Zr2CoNiSi2 (C2/m, monoclinic), +0.75% uniaxial strain along [100] by PET-OMat-S (machine-learned potential) => elastic strain energy 0.547 meV/atom, uniaxial tensile stress (negative in compression) 1.647 GPa
HfTiAg10 (I4/mmm, tetragonal), +1% uniaxial strain along [001], other dimensions held by MACE-MPA-0 (machine-learned potential) => elastic strain energy 0.607 meV/atom, uniaxial tensile stress (negative in compression) 1.055 GPa
Ni2PtAl3 (P3m1), -1% biaxial strain in the (10-10) plane by PET-MAD-S 1.6 (machine-learned potential) => elastic strain energy 2.262 meV/atom, direction-averaged in-plane stress σ_ip (positive for tension) -2.720 GPa
V6Cu3Ag (Amm2, orthorhombic), -2% biaxial strain in the (100) plane by SevenNet-0 (machine-learned potential) (remark: doubtful: it relaxed to a cell whose proportions differ from the given one's by over 8%) => elastic strain energy 8.342 meV/atom, direction-averaged in-plane stress σ_ip (positive for tension) -5.127 GPa